compound & space group & system & functional & remark & result \\
\hline
In-Ga-Zn oxide (amorphous, 1:2:1 metal atomic ratio) & - & O atom (neighbours Ga at 1.94 Å (which has 5 O), Ga at 1.98 Å (5 O), Zn at 1.99 Å (4 O), Zn at 2.48 Å (4 O); 2.53 Å from the defect) at an O vacancy (charge 0; the missing O was bonded to 1 In and 2 Zn; nearest metals Zn at 1.6 Å, In at 1.6 Å, Zn at 1.9 Å, Ga at 3.4 Å and Ga at 3.6 Å) & LAK ΔSCF on r2SCAN geometries & not checked against measurements; a learned potential made the glass & core-level O 1s binding-energy shift (relative to its element's mean in the defect-free film) -0.30 eV \\
interstitial O near the interface of HfO2/SiO2 on Si(001) & - & 0.1 Å into the amorphous SiO2 from interface 2, the first interface of SiO2 with HfO2, bonded to 1 Hf + 1 O + 1 Si at charge 0, bonded to 1 Hf + 1 Si at charge -2 & TASK & one site in one model; the defect moves or rebonds away from this site; its depth differs with its charge; the same calculation in HSE06 missed its lab check & effective correlation energy U (charge -1) -2.88 eV \\
silicon-doped 2H-MoTe2 (P63/mmc) at a doping level of 5.4×10²⁰ atoms/cm³ (2.08% Te-site substitution) & - & non-SOC calculation, bulk layered phase, ordered array of charge-neutral dopants, undoped lattice constants from r2SCAN+rVV10 & LAK on r2SCAN+rVV10 geometries & not checked against measurements & energy of the conduction valley at K relative to the band edge (undoped host) 0.172 eV; change on doping in the energy of the conduction valley at K relative to the band edge -0.005 eV; depth of the valence valley at K below the valence band edge (undoped host) 0.025 eV; change on doping in the depth of the valence valley at K below the valence band edge 0.011 eV \\
wurtzite GaN & P63mc & interstitial Rh, charge 0, spin 1/2, about C1 symmetry, nucleus: N with 4 Ga at 1.91 to 2.12 Å and 1 Rh at 2.29 Å, 2.29 Å from the atom with the most spin & HSE06 & - & isotropic ¹⁴N hyperfine coupling a 13.4 MHz; axial ¹⁴N hyperfine coupling b (A∥ = a + 2b) 3.58 MHz; quadrupole coupling eQVzz/h of ¹⁴N 0.93 MHz; field-gradient asymmetry η 0.61; net spin on the atom (in its Voronoi cell) 0.066 electrons; net s spin on the atom (in its PAW sphere) 0.005 electrons \\
diamond cubic silicon & - & Zn–F defect pair (Zn_{Si}–F_{i}), N↑ − N↓ equivalent to 1 μB at q = 0 and 0 μB at q = -1 & HSE06 & - & transition level above valence band (0/-1) 0.45 eV; transition level below conduction band (0/-1) 0.70 eV \\
zinc-blende silicon carbide & - & Na substitutional on C, charge state +3, Na relaxed off-center & r2SCAN + T-matrix & not checked against measurements; the defect's scattering is probably a little low; a charged defect's resonance can depend on the cell's size; rough, as an atom is too loosely held to be harmonic & lowest resonant phonon-scattering frequency (sharp or broad, from the scattering phase shifts) 1.9 THz \\
the gas-phase protolysis ScCp3 + CH3OH → Sc(CH3O)Cp2 + CpH & - & - & transition-state theory with Eckart tunneling on PBE0-D3(BJ)//ωB97X-D3(BJ) & the same calculation in ωB97M-V missed its lab check on rates; overstated, as the saddle lies below the reactants & log10 of the rate constant in cm³ molecule⁻¹ s⁻¹ (100 °C, high-pressure limit) -10.3; log10 of the rate constant in cm³ molecule⁻¹ s⁻¹ (200 °C, high-pressure limit) -11.1; log10 of the rate constant in cm³ molecule⁻¹ s⁻¹ (300 °C, high-pressure limit) -11.6; log10 of the rate constant in cm³ molecule⁻¹ s⁻¹ (400 °C, high-pressure limit) -11.9 \\
hydroxylated monoclinic HfO2(-111) with terminal and bridging OH densities of 2.3 and 2.3 nm⁻² respectively & - & band of the Mo-O stretch of O bonded to two Hf and Mo (mixed with the symmetric Hf-O stretch of O bonded to two Hf and Mo; one mode per cell) at the reacting site before the step O-MoF5* + H2O → O-MoF4(OH)* + HF (earlier: MoF6 binds at O-H and loses F as HF), slab model with a cell area of 1.3 nm² & PBEsol & other bonds also changed, which the equation doesn't show & mean length of the stretching bonds 1.911 Å \\
h-BN & P63/mmc & O on N's site next to a vacancy of B, at the measured lattice, charge -1, spin 1/2, about C2v symmetry, nucleus: N with 3 B at 1.43 to 1.47 Å, 2.47 Å from the atom with the most spin, mean of 2 alike & HSE06 & - & principal ¹⁴N hyperfine value (smallest in size) 6.09 MHz; principal ¹⁴N hyperfine value (middle in size) 6.13 MHz; principal ¹⁴N hyperfine value (largest in size) 9.71 MHz; core-polarization part of the isotropic ¹⁴N hyperfine coupling -0.99 MHz \\
AlN(0001) face with θ_OH = 3/4 and θ_H2O = 1/4 on the topmost Al sites & - & etch step *Al + *OH + HCl(g) + H2O(g) → *Al-Cl + H2O(g) + H2O(g) (HCl turning OH into H2O, with H2O as the proton's relay), lateral cell size: 1.00 nm² & r2SCAN+rVV10 & other bonds change too; the polar slab has an unscreened field; the product has a lower form; the surface is metastable, as it has a lower form & length of the new Al-Cl bond in the product 2.40 Å \\
O vacancy near the interface of SiO2 on the polar faces of GaN & - & 5.5 Å into the amorphous SiO2 from interface 2, the N face, (000-1), of GaN against SiO2, total charge 0, reaction: Si-Si + H2 → Si-H + H-Si & HSE06 & one path at one site in one model; may include a change elsewhere in the stack; not checked against measurements & forward barrier 1.92 eV; reverse barrier 3.29 eV; reaction energy (final less initial state) -1.37 eV \\
Mo & Im-3m & C-O pair (interstitial C and interstitial O), 108-site supercell, 3.81 Å apart, sharing 1 host neighbour, C beside 6 Mo, O beside 4 Mo & r²SCAN & - & change in the relaxation volume on pairing 0.3 Å³; largest displacement of a host atom 0.38 Å; Bader charge of C -1.50 e; shortest C-Mo distance 1.96 Å; Bader charge of O -1.25 e; shortest O-Mo distance 1.93 Å \\
loss of one H atom from adsorbed N2H4 to the Ir(111) surface, leaving NH2NH* and H*, at a CO precoverage of 7.8 per nm² & - & periodic surface cell of 1.03 square nanometres & rev-vdW-DF2 & this method missed its lab check on clean surfaces' barriers; the layer rearranges into a higher form than its reference, and a lower one may exist & activation barrier from the adsorbed reactant 0.87 eV; reverse activation barrier from the separately adsorbed products 0.90 eV; energy of the transition state less that on the clean surface, both relative to the gas 0.41 eV \\
alpha-quartz SiO2 & P3221 & Sn on Si's site next to interstitial Cu, charge 0, spin 1/2, about C1 symmetry, nucleus: Cu with 3 O at 1.97 to 2.05 Å, part of the defect, 3.0 Å from the atom with the most spin & DD-PBE0 on HSE06 geometries & this charge is never the stable one & net spin on the atom (in its Voronoi cell) 0.006 electrons \\
an extra Ir atom in amorphous CaMgSi2O6 & - & charge -1, mean over cells' lowest sites & r²SCAN & this method missed its lab check; a learned potential made the glass & distance from Ir to its nearest atom 2.01 Å \\
CH3C(ads) on RuAl(110), mixed Al–Ru termination & - & periodic surface cell of 1.01 square nanometres & RPBE//rev-vdW-DF2 & not checked against measurements & mean formation energy per adsorbate (8.9 per nm², against CH4(g) and H2(g)) 2.43 eV; mean formation energy per adsorbate (9.9 per nm², against CH4(g) and H2(g)) 2.73 eV \\
In-Ga-Zn oxide (amorphous, 1:3:6 metal atomic ratio) & - & O atom (bonded to 2 In and 1 Ga; 2.40 Å from the defect) at interstitial H (charge +1; as a hydroxyl; nearest metals Ga at 2.4 Å, Ga at 2.5 Å, Zn at 2.8 Å, In at 3.4 Å and Zn at 3.5 Å) & LAK on r2SCAN geometries & such values missed their lab check; a learned potential made the glass & quadrupole coupling C_Q of ¹⁷O 2.02 MHz \\
sapphire (alumina) & - & Pt substitutional on Al, N↑ − N↓ equivalent to 0 μB at q = +1 and 1 μB at q = 0 & DD-r2SCAN & such values missed their lab check & relaxation energy (charge +1, from the geometry of charge 0) 1.71 eV; Huang Rhys factor (charge +1, from the geometry of charge 0) 23; effective phonon energy (charge +1, along the +1/0 configuration coordinate) 67 meV; relaxation energy (charge 0, from the geometry of charge +1) 1.79 eV; Huang Rhys factor (charge 0, from the geometry of charge +1) 27; effective phonon energy (charge 0, along the +1/0 configuration coordinate) 61 meV \\
amorphous hydrogenated silicon carbide (a-SiC:H) containing 42 at.% hydrogen (Si40C44H60 model) & - & reaction Si-CH3 + HBr → Si-Br + CH4 of one molecule with one Si-CH3 bond, lowest obtained in a survey of bonds of the same type & rev-vdW-DF2 on r2SCAN+rVV10 geometries & the same calculation in r2SCAN+rVV10 missed its lab check on reaction energies; the glass is a bond-switching model & reaction energy (from the free gas and the empty glass, with the by-product removed to the gas, negative if favourable) -1.31 eV \\
pristine (010) facet of Pnma NiSi (smallest lattice constant b) & - & surface Ni atom (bonded to 5 Si, and to I and Ti of the adsorbate; level with the adsorbate-free surface's top heavy atom) beside intact adsorbed TiI4, adsorbed at a surface density of 0.89 × 10¹⁴ per cm² & r2SCAN+rVV10 & the thin slab distorts; the surface is metastable, as it has a lower form; partly dissociated, with a bond stretched by over 18%; at best metastable, as a reacted form is lower & shortest bond length Ni-Si 2.33 Å; longest bond length Ni-Si 2.66 Å; bond length Ni-I (to the adsorbate) 2.70 Å; bond length Ni-Ti (to the adsorbate) 3.20 Å \\
fluorine incorporated in place of oxygen in the amorphous InGaZnO4 network & - & O site, pre-defect bonds 1.83/1.85 Å to Ga and 1.96 Å to Zn, EF = EC, vs. ½F2 and ½O2 & HSE06 (relaxed in HSE06) & a learned potential made the glass; not checked against measurements; one site in one model; includes a lasting rearrangement of the glass & formation energy (charge +1) -0.22 eV \\
initially bare Ru(10-10), after adsorbing 1.1 H per nm² & - & 0.92 nm² cell & r2SCAN+rVV10 & r2SCAN+rVV10's magnetism here may be an artefact & mean Bader charge before the modification (surface Ru bonded to 1 H of the added atoms) -0.04 e; mean Bader charge after the modification (surface Ru bonded to 1 H of the added atoms) 0.06 e; mean length of the intact back bonds to Ru before the modification (surface Ru bonded to 1 H of the added atoms) 2.627 Å; mean length of the intact back bonds to Ru after the modification (surface Ru bonded to 1 H of the added atoms) 2.638 Å \\
a Si dangling bond (backed by three Si) with B in place of the Si near the interface of HfO2 on Si(001) & - & 0.7 Å into the Si from interface 2, the lower (001) face of Si against HfO2 & HSE06 & one site in one model; one charge is only metastable; this method missed its lab check & transition level above valence band of Si (-1/-2) 1.35 eV \\
the gas-phase protolysis Ga(C2H5)F2 + HF → GaF3 + C2H6 & - & - & r2SCAN-D4//ωB97X-D3(BJ) & the same calculation in ωB97M-V missed its lab check on activation energies & activation enthalpy at 298 K (from separated reactants, singlet path) 26.0 kJ/mol \\